DFT results

We ran r2SCAN meta-GGA on a (010)-oriented surface of lutetium zirconium oxide Lu2Zr2O7 in No. 12 (9.2-Å-thick slab) and found that its EA is 2.31 eV.

We ran HISS on a nanosheet of ZrSn2S5Se in No. 8 (2L) and found that its EA is 5.45 eV.

When a (100)-oriented surface of CaAg2GeS4 in No. 23 (10.2-Å-thick slab) is calculated with BEEF-vdW, the EA is 4.74 eV.

We ran r2SCAN meta-GGA on a film, in (11-20) orientation, of Sr2AsI (with a thickness of about 9 Å, orientation given in the ordered crystal's own axes) and found that its EA is 2.02 eV.